Calculated properties

1. a-SiO₂ with a surface OH coverage of 4.1 per nm², reaction O-H* + MoF6 → O-MoF5* + HF at a full inhibitor layer of ethanol (bound by EtOH + OH* → C2H5O* + H2O; 3.4 per nm²), less one molecule per cell,, 1.45 nm² periodic slab, gas held at 10 Pa: transition-state theory on r²SCAN+rVV10 (remark: not checked against measurements; one patch of a glass that a learned potential made; the slab has a lower form; with estimated vibrations) log10 of the net rate per site in s⁻¹, ignoring competing reactions (250 °C) -2.6, log10 of the net rate per site in s⁻¹, ignoring competing reactions (400 °C) -2.2, log10 of the net rate per site in s⁻¹, ignoring competing reactions (550 °C) -2.0